DFT results

[LAK on r2SCAN geometries] amorphous InGaZnO4 (cooled at 270 K/ps), O atom (bonded to 1 In, 2 Ga and 1 Zn at 1.92 to 2.15 Å), defect-free, quenched sample 4 (remark: such values missed their lab check; a learned potential made the glass): quadrupole coupling C_Q of ¹⁷O = -1.33 MHz